First-principles data

We ran harmonic transition-state theory on RPBE//rev-vdW-DF2 on the reaction Co(CH3CH(CH2)NC(CH3)NCH(CH3)CH3)* → Co* + CH3CH(CH2)NC(CH3)NCH(CH3)CH3* on Co/Si-terminated CoSi(100) precovered with 15.4 Si per nm² (surface cell area 1.56 nm²) (remark: the surface itself rearranges; the layer rearranges into a lower form than its reference; an adsorbed state may be short-lived; the layer is metastable) and found that its log10 of the reverse rate coefficient in s⁻¹ per surface site at 300 °C, for unit coverages of the reacting species is -2.8.

When the C_O-S_O complex in monoclinic hafnium dioxide (space group P2₁/c) (charge -1, spin 1/2, on the O site with 4 Hf at a mean 2.20 Å and the O site with 3 Hf at a mean 2.08 Å, about C1 symmetry, nucleus: Hf with 5 O at 2.04 to 2.35 Å, 1 C at 2.17 Å and 1 S at 2.54 Å, 2.17 Å from the atom with the most spin) is calculated with HSE06 (remark: this charge is never the stable one; the isotropic part lacks core polarization), the A_iso(¹⁷⁷Hf) is -16.6 MHz and the dipolar ¹⁷⁷Hf hyperfine coupling constant T (A∥ = a_iso + 2T) is 1.62 MHz.